Simulation summary

Formula, Case, Theory, Remark, Valence band offset (VBO) of GaS measured upward from the polar layer's valence band edge [eV], GaS VB edge position relative to E_vac below the polar layer [eV], Conduction band edge difference (GaS minus polar layer) [eV], E_CBM(GaS) − E_vac(below the polar layer) [eV]
ML GaS atop polar ML CuInP2S6, "√3×√3 on 1×1 cells, rotated by 30°, the polar layer strained to fit, the polar layer's dipole away from GaS, which lies on its side without the Cu", rev-vdW-DF2, not checked against measurements, 0.176, -5.944, 1.170, -3.529